Simulation summary

When the Li₂PtSn (110) surface in F4̄3m is calculated with r²SCAN+rVV10, the surface formation energy is 1.1 J/m2.